Crystal & Method & Remark & Activation energy of diffusion, Ea, with any defect formation energy included [eV] \\
\hline
Mn diffusion in bulk fcc Ir & RPBE & the same calculation in r2SCAN missed its lab check & 3.98 \\
bulk diffusion of Sn in Ru & PBEsol & the same calculation in r2SCAN missed its lab check & 5.06 \\